Computed values

With VASP (PBE), we obtain for the NV⁻ centre with side-site C in (+0.5, +0.5, 0)%-strained 3C-SiC a ZFS parameter D of 1480 MHz, a rhombic zero-field splitting of 528 MHz and an isotropic part of the ¹³C hyperfine tensor at C1 of 41.7 MHz. Calculations on VV⁰ in 3C-SiC with Sn at two back sites with PBE spin-spin tensor yield a ZFS parameter D of 1416 MHz. Calculations on a negatively charged NV defect in diamond subjected to a strain ε = (+0.5%, +0.5%, 0%) with VASP (PBE) yield a ZFS parameter D of 2889 MHz, a rhombic zero-field splitting of 0.489 MHz, an isotropic part of the ¹³C hyperfine tensor at C1 of 93.4 MHz and an anisotropic hyperfine constant b of ¹³C at C1 of 26.5 MHz.